Calculated properties

Q: What does r2SCAN+rVV10 give for a surface Si atom (bonded to 3 Co and 3 Si, and to O of the adsorbate; 0.1 Å below the adsorbate-free surface's top heavy atom) beside intact adsorbed Co2(CO)8 on pristine CoSi2(111) terminated by a complete Si–Co–Si triple layer (coverage 0.91 per nm²) (remark: at best metastable, as a reacted form is lower)?
A: The shortest bond length Si-Co is 2.22 Å, the longest bond length Si-Co is 2.32 Å, the shortest bond length Si-Si is 2.54 Å, the longest bond length Si-Si is 2.59 Å and the bond length Si-O (to the adsorbate) is 1.78 Å.